DFT results

α-cristobalite SiO2(101) with 4.9 Si-CH3 per nm², recoil ejection of O from the surface, kick along the outward normal to the O atom, which has 2 O-Si bonds to the surface and lies 2.45 Å below the highest atom, 1.63 nm² cell at 0 K
functional: r2SCAN molecular dynamics
remark: not checked against measurements
outward kinetic energy left to the O once it has escaped (estimated after a recoil of 11.92 eV): 0.11 eV
outward kinetic energy left to the O once it has escaped (estimated after a recoil of 13.62 eV): 2.50 eV

fluorinated monoclinic HfO2(001), with 7.6 bridging F per nm², recoil ejection of O from the surface, O bonded to 2 Hf atoms of the slab and 0.21 Å lower than the highest atom, initial velocity along the outward normal, 1.06 nm² supercell, T = 0 K
functional: r2SCAN molecular dynamics
remark: not checked against measurements
outward kinetic energy left to the O once it has escaped (estimated after a recoil of 10.74 eV): 0.41 eV
outward kinetic energy left to the O once it has escaped (estimated after a recoil of 14.01 eV): 3.81 eV